DFT results

According to r2SCAN meta-GGA, a freestanding sheet of HfS3 has a computed energy band gap of 1.42 eV.